DFT results

r²SCAN on HSE06 geometries gives a defect pair of Na incorporated on the Mg sublattice and a H interstitial defect in B1 MgO (charge -1, spin 1/2, about C3v symmetry, nucleus: Na with 1 H at 1.84 Å and 6 O at 2.18 to 2.30 Å, part of the defect, 1.84 Å from the atom with the most spin) (remark: this charge is never the stable one) a ²³Na NQCC of -0.96 MHz and a spin-up minus spin-down electron count in the atom's Voronoi cell of 0.002 electrons. DD-PBE0 on HSE06 geometries gives a defect pair of Li incorporated on the Zn sublattice and Na incorporated on the Zn sublattice in B4 ZnO (charge -1, spin 1/2, about C1 symmetry, nucleus: Na with 4 O at 2.15 to 2.28 Å, part of the defect, 2.28 Å from the atom with the most spin) a ²³Na NQCC of 4.96 MHz and a spin-up minus spin-down electron count in the atom's Voronoi cell of 0.014 electrons.